Computed values

Within r²SCAN, Ca4Co3Ir3Pb2 (space group R-3m, rhombohedral) is found to have a volume of 19.6 Å³ per atom.
C2HfNb3P2 (space group P3m1, trigonal) (constrained to the TiNb3C2P2 lattice) was studied in HSE12s+SOC, where its density of states within about 0.2 eV of the Fermi level equals 0.207 states/eV per atom.
Within HSE06+D3, Al2Bi2S3Te3 (space group Pm, monoclinic) is found to have a density of 5.883 g/cm³, a mean distance to the nearest neighbour of 2.609 Å, a lattice constant a of 6.945 Å, a lattice constant b of 3.858 Å, a lattice constant c of 10.12 Å and a β of the conventional cell of 97.99 °.
Within MS-PBEl, Fe2InGa3Se8 (space group C2) (spins alternating (001) planes) is found to have a net magnetic moment of 0.00 μB per atom.
Ag2AlBaSe4 (space group I-42m, tetragonal) (constrained to the BaAg2InSe4 lattice) was studied in r²SCAN, where its density of states within about 0.2 eV of the Fermi level equals 0.395 states/eV per atom.
Within SevenNet-l3i5 (machine-learned potential), CaCoIn2 (space group Cmcm, orthorhombic) is found to have a lowest optical phonon at the zone centre (negative if imaginary) of 66.67 cm⁻¹.
ClCuLaNb2O7 (space group P4/mmm, tetragonal) was studied in GGA-PBEsol, where its density of states within about 0.4 eV of the Fermi level equals 0.170 states/eV per atom, its spin polarisation near the Fermi level equals 2.80 % and its largest spin moment on one atom equals 0.279 μB.
Within PET-OMAD-S (machine-learned potential), Br3I3Rb2Zr (space group R-3m, rhombohedral) (P = 1 GPa) is found to have a volume of 35.3 Å³ per atom.